First-principles data

Compound, Symmetry, System, lab value, Theory, Remark, Result
GaInScN3, Imm2, "neutral Ga vacancy (VGa), 30-atom supercell at -2.4% (001) epitaxial strain ({001} in tetragonal indexing), pure-element chemical potentials", -, DFT-LDA, doubtful: it includes the strain energy of another functional's geometry, E_form 7.62 eV
rock salt TiN(001) slab, -, d_slab = 8.4 Å, -, WC, -, density of states within about 0.2 eV of the Fermi energy 0.546 states/eV per atom
ZrHf2Se6, -, two-dimensional crystal, -, r2SCAN meta-GGA, -, electron affinity (EA) 5.04 eV
MoNiP2, P63/mmc, "neutral antisite Mo on the P sublattice (MoP), 32-atom supercell, referenced to the pure elements", -, DFT (PBEsol), -, E_form 4.09 eV
Al2AsP, P4/mmm, -, -, DFT (PBEsol), -, theoretical density 3.898 g cm⁻³; average distance from each atom to its closest neighbor 2.571 angstrom; average distance between As and its 6 nearest neighbours 2.573 angstrom; average distance between P and its 6 nearest neighbours 2.573 angstrom
Ge2SSe, P21/m, -, -, DFT-LDA, -, directionally averaged hole effective mass (harmonic mean) 0.352 m_e
W2B, I4/mcm, "(101) surface, 5.4 Å film", -, DFT-LDA, doubtful: it includes the strain energy of another functional's geometry, surface energy 3.95 J m⁻²
GeSi5C5Sn, P3m1, "Sb-for-Si substitution (SbSi) (site 1 of 5), 1 of 15 replaced", -, DFT-LDA, doubtful: it includes the strain energy of another functional's geometry, ΔE_sub 3.69 eV
monoclinic BiBaO3, C2/m, -, "a = 4.354 Å (perovskite, pseudo-cubic cell parameter of monoclinic crystal, powder x-ray diffraction, on the paper's own axes); BiBaO3 (orthorhombic): density = 7.88 g/cm³", r2SCAN meta-GGA, -, a 10.65 angstrom; b lattice parameter 6.156 angstrom; c-axis length 6.214 angstrom; theoretical density 7.880 g cm⁻³; average distance from each atom to its closest neighbor 2.262 angstrom; lattice angle β of the conventional cell 125.3 deg
ScTe, P63/mmc, -, -, DFT (PBE), -, density of states within about 0.4 eV of the Fermi energy 0.641 states/eV per atom
W3MoS8, Pmm2, "Br substituting for S (site 1 of 4), 1 in 16", -, PBE+rVV10L, doubtful: it includes the strain energy of another functional's geometry, ΔE_sub 1.88 eV
cubic BAs(110) slab, F-43m, d_slab = 10.2 Å, -, PBE+D3(BJ), -, ionization potential 5.02 eV
TaTiSi4, Amm2, "Ge-for-Si substitution (GeSi) (site 3 of 4), with 12.5% germanium", -, r2SCAN meta-GGA, -, density of states within about 0.4 eV of the Fermi energy 0.390 states/eV per atom
PtTe, R-3m, "P-for-Te substitution (PTe), biaxial ε∥ = +1% on (0001), 12.5% P", -, DFT (PBE), -, density of states within about 0.4 eV of the Fermi energy 0.459 states/eV per atom
costibite CoSbS(100) slab, -, d_slab = 9.1 Å, -, r2SCAN meta-GGA, -, work function Φ 4.93 eV
SnPb2SeTe2, P-3m1, "(10-10) surface, 15.4 Å film", -, PET-OMAD-S (machine-learned potential), -, surface energy 0.41 J m⁻²
VMo2WS6O2, Cm, -, -, PBE+D3(BJ), -, theoretical density 5.587 g cm⁻³; average distance from each atom to its closest neighbor 2.203 angstrom; a 24.32 angstrom; b lattice parameter 3.056 angstrom; c-axis length 5.293 angstrom; lattice angle β of the conventional cell 100.4 deg
MnBr2, -, sheet, -, HSE06 hybrid DFT, -, ionization potential 7.31 eV
Sn6C5Ge, P3m1, "Al-for-Sn substitution (AlSn) (site 2 of 6), 1 of 18 replaced", -, r2SCAN meta-GGA, -, density of states within about 0.4 eV of the Fermi energy 0.071 states/eV per atom
SrAl2Ga2, I4/mmm, -, -, PBEsol+D3(BJ), -, density of states within about 0.4 eV of the Fermi energy 0.320 states/eV per atom
CoRuSi2(001) slab, P21, d_slab = 13.7 Å, -, MACE-MPA-0 (machine-learned potential), -, surface energy 1.96 J m⁻²
Ga4As3Sb, R3m, -, -, DFT (PBE), -, a 4.152 angstrom; c-axis length 40.69 angstrom
ZrHfN2, P-6m2, "C-for-N substitution (CN), with 25% carbon", -, vdW-DF-C09, -, density of states within about 0.4 eV of the Fermi energy 0.259 states/eV per atom
TiZrSi2(010) slab, P21/m, d_slab = 7.4 Å, -, DFT (PBEsol), -, average distance from each atom to its closest neighbor 2.493 angstrom; film thickness t from the outermost nuclear positions 5.703 angstrom; shortest interatomic contact 2.369 angstrom